DFT results

Within HSE06, Mg₃PCl₃ (Pm-3m) is found to have a calculated minimum direct band gap of 3.34 eV.
HfNI (Pmmn) was studied in rev-vdW-DF2, where its calculated smallest direct bandgap minus fundamental bandgap of an isolated layer equals 0.00 eV, its monolayer ionization potential equals 5.92 eV, its vacuum potential step across an isolated monolayer equals 0.00 eV, its calculated band gap increase from bulk to freestanding monolayer equals 0.10 eV and its 2D magnetization M2D of a freestanding layer equals 0 μB per nm².
Within PBE, Σ5(310) W GB with two segregated B atoms is found to have an interfacial energy of the grain boundary of -2.16 J/m², an embrittling energy of -0.750 eV per solute, a segregation energy for the most loosely bound solute of -4.31 eV and a grain boundary expansion of 0.463 Å.
Within r²SCAN, TlCuSc₂Se₄ (R3m) is found to have a crystal density of 5.94 g/cc, an E_compound − E_competing phases of 11 meV/atom and a crystal binding energy relative to isolated atoms of 4.38 eV atom⁻¹.